Computed values

| crystal | space group | method | result |
|---|---|---|---|
| defect chalcopyrite mercury gallium telluride | - | r2SCANh | formation energy from the elements -0.41 eV atom⁻¹ |
| BaRh2Si9 | C2/c | hybrid DFT (HSE06) | phonon mean free path at 50% cumulative lattice thermal conductivity at room temperature (BTE, HSE06) 79.9 nm; four-phonon scattering fraction for heat-carrying phonons at room temperature (BTE, HSE06) 4.8 % |